First-principles data

According to DFT-r2SCAN, neutral Ga$_{\mathrm{Mg}}$ in Mg$_{3}$Y$_{3}$PdGa$_{2}$ (No. 157) (pure-element reservoirs, 27-atom supercell) has a defect formation energy of -0.68 eV.
At the DFT-r2SCAN level, neutral V$_{\mathrm{P}}$ (site 2 of 3) in ordered In$_{0.4}$Ga$_{0.6}$P (No. 5) (pure-element reservoirs, 30-atom supercell) shows a defect formation energy of 3.53 eV.
According to r2SCAN+rVV10, neutral V$_{\mathrm{Al}}$ (site 2 of 6) in Ru$_{3}$CuAl$_{6}$ (No. 38) (pure-element reservoirs, 30-atom supercell) has a defect formation energy of 1.73 eV.
According to DFT-HSE06, a neutral Sr vacancy in Na2SrO2 (P-3m1) (45-atom cell, from the pure elements) (remark: doubtful: it includes the strain energy of another functional's geometry) has a defect formation energy of 8.63 eV.
According to PET-OMat-S (machine-learned potential), a neutral Al vacancy in Y3Al2 (P4/mbm) (30-atom cell, Y-rich) has a defect formation energy of 0.80 eV.
According to DFT-PBEsol, a neutral Sn vacancy (site 2 of 2) in Zn3Al2Sn3N8 (P-4) (32-atom cell, from the pure elements) (remark: doubtful) has a defect formation energy of 6.79 eV.
According to DFT-HSE06, neutral V$_{\mathrm{O}}$ (site 1 of 3) in Ti$_{4}$O (No. 47) (30-atom simulation cell, Ti-rich chemical potentials) (remark: doubtful: it includes the strain energy of another functional's geometry) has a defect formation energy of 0.12 eV.
At the DFT-r2SCAN level, neutral Ga$_{\mathrm{i}}$ in LaYNi$_{4}$Ga$_{2}$ (No. 187) (pure-element reservoirs, 32-atom supercell) shows a defect formation energy of 0.39 eV.
According to r2SCAN+SOC, neutral V$_{\mathrm{Cu}}$ in La$_{2}$Cu$_{3}$Si (No. 194) (pure-element reservoirs, 36-atom supercell) (remark: doubtful: it includes the strain energy of another functional's geometry) has a defect formation energy of 0.66 eV.
At the DFT (LDA) level, neutral Sn$_{\mathrm{Ti}}$ (8-fold site) in Ti$_{5}$Sn$_{3}$O (No. 193) (pure-element reservoirs, 36-atom supercell) (remark: doubtful: it includes the strain energy of another functional's geometry) shows a defect formation energy of 2.10 eV.
According to DFT-HSE06, neutral V$_{\mathrm{S}}$ in UAsS (No. 129) (pure-element reservoirs, 24-atom supercell) (remark: doubtful: it includes the strain energy of another functional's geometry) has a defect formation energy of 4.05 eV.
According to BEEF-vdW, neutral V$_{\mathrm{Y}}$ (next to 3 Ge) in Y$_{8}$AuGe$_{5}$ (No. 82) (pure-element reservoirs, 28-atom supercell) (remark: doubtful: it includes the strain energy of another functional's geometry) has a defect formation energy of 2.60 eV.
According to DFT-HSE06, neutral V$_{\mathrm{Zn}}$ (3-fold site) in Zn$_{2}$GeSiN$_{4}$ (No. 6) (pure-element reservoirs, 32-atom supercell) (remark: doubtful: it includes the strain energy of another functional's geometry) has a defect formation energy of 5.40 eV.
According to DFT-r2SCAN, neutral V$_{\mathrm{Nb}}$ in ordered Ta$_{0.6}$Nb$_{0.4}$W (No. 10) (pure-element reservoirs, 40-atom supercell) has a defect formation energy of 3.72 eV.
At the DFT (LDA) level, a neutral Au vacancy in NaAuS (P63/mmc) (24-atom cell, from the pure elements) (remark: doubtful: it includes the strain energy of another functional's geometry) shows a defect formation energy of 0.01 eV.
At the DFT-PBEsol level, neutral V$_{\mathrm{Mo}}$ in MgMo$_{2}$Si$_{2}$ (No. 127) (pure-element reservoirs, 30-atom supercell) shows a defect formation energy of 1.95 eV.